{"compound": "the reactant complex of the gas-phase ligand exchange TiHBr3 + AlH3 → TiH2Br2 + AlH2Br", "system": "singlet", "method": "ωB97X-D3(BJ)", "MBO(H–Al) for the additional bond between reactants 1 and 2": 0.58, "Hirshfeld charge of the first reactant fragment [e]": -0.19}